Simulation summary

Q: What does RPBE give for the bcc Mo(110) / 12.5 F atoms per nm² / bcc Mo(110) junction (listed from the bottom up, close-packed rows parallel) (remark: the same calculation in r2SCAN missed its lab check; an idealized interface; a small or negative work is unsure; a lower structure may exist)?
A: The smallest work of separation among the possible fracture planes is 0.03 J m-2.

Q: What does DFT (r2SCAN) give for the (33-64) TB in WC-type TaN (remark: not checked against measurements; a lower structure may exist; the cut leaves faces that lie above the crystal's plain ones)?
A: The interfacial work of separation is 4.15 J m-2.